When CuAlP₂S₆ (R3) is calculated with r2SCAN+rVV10, the bulk modulus is 37 GPa. We ran DFT (r2SCAN) on L21 Ru₂CrAl and found that its largest spin moment within a sphere is 1.67 μB. We ran DFT (r2SCAN) on La₃PdSi₂ (Pnma) and found that its mean Bader basin volume (La) is 25.5 Å³, its mean Bader basin volume (Pd) is 23.3 Å³ and its mean Bader basin volume (Si) is 31.0 Å³. When Sc₄Si₂C (C2/m) is calculated with DFT (r2SCAN), the elastic constant (C44) is 94.9 GPa, the elastic constant (C55) is 90.3 GPa, the elastic constant (C66) is 84.2 GPa, the elastic constant (C15) is 0.0 GPa, the elastic constant (C25) is -3.8 GPa and the elastic constant (C35) is 7.4 GPa.